DFT (PBEsol) predicts that Nb2CN (P4/mmm) (+4.5% shear strain between [001] and [110]) (remark: doubtful: the differences between the cells may be largely numerical noise or rounding) has a density of states within about 0.2 eV of the Fermi level of 0.451 states/eV per atom.